DFT results

[PBEsol+D3] Sn2SiC (space group P3m1): density of states within about 0.4 eV of the Fermi energy = 0.195 states/eV per atom
[rSCAN] Y2PdAl6 (space group P-3m1) (remark: doubtful: it includes the strain energy of another functional's geometry): formation energy per atom = -0.6 eV/atom